Calculated properties

At the r²SCAN+U level, triclinic Fe$_{15}$O$_{16}$ (No. 1) shows an electrons per atom (filled shells, Fe 3d) of 6.1, a band centre from the valence band top (filled shells, Fe 3d) of -4.10 eV, an electrons per atom (filled shells, O 2p) of 5.2 and a band centre from the valence band top (filled shells, O 2p) of -4.42 eV.

According to r²SCAN, tetragonal Ti$_{2}$MnAu (No. 123) has a plasma frequency of 4.01 eV, a rms Fermi velocity of 4.16 ×10⁵ m/s, a resistivity times mean free path of 13.8 ×10⁻¹⁶ Ω m², a lowest plasma frequency of 2.29 eV, a highest plasma frequency of 4.64 eV and a resistivity times mean free path along best axis of 10.8 ×10⁻¹⁶ Ω m².

According to r²SCAN+rVV10, monoclinic Ba$_{2}$Sr$_{3}$CaS$_{6}$ (No. 12) has a hole mass (at 13° from the normal to the ab plane) of 0.92 m_e, a hole mass (along b) of 0.95 m_e and a hole mass (at 13° from a) of 1.0 m_e.

At the r²SCAN level, monoclinic In$_{2}$Ga$_{2}$Sn (No. 12) shows a calculated band gap of 0.00 eV.

According to r²SCAN+U, Ba2LaCu2CoO7 (Pmmm) has an electron mass (along b) of 0.22 m_e, an electron mass (along a) of 3.4 m_e and an electron mass (along c) of 16 m_e.

According to r²SCAN, hexagonal Mg$_{2}$Tl (No. 189) has a nearest neighbours (Mg–Tl) of 2.93 Å.

According to r²SCAN + spin-orbit coupling, orthorhombic GaRhS$_{3}$ (No. 62) has a valence spin splitting of 0.00 meV, a valence spin splitting coefficient α of 0.00 eV Å, a conduction spin splitting of 0.00 meV and a conduction spin splitting coefficient α of 0.00 eV Å.

According to r²SCAN, orthorhombic Mg$_{5}$IrAu$_{2}$ (No. 55) has an interband ε2 (3 eV) of 9.6 and an interband ε2 (5 eV) of 3.5.